Calculated properties

the Ti2In5 (100) surface in P4/mbm (5.0 Å film) was studied in HSEsol, where its WF equals 4.0 eV. Within DFT (r2SCAN), the NbRu4CuAl4 (010) surface in Amm2 (6.3 Å film) is found to have a WF of 4.7 eV. the HfNiGe (10-10) surface in P6_3mc (10.6 Å film) was studied in TM, where its WF equals 4.9 eV. Within r²SCAN+D3(BJ)-ATM+SOC, the (001) surface of NbV6Mo2 in C2/m (8.7 Å film) is found to have a WF of 3.7 eV.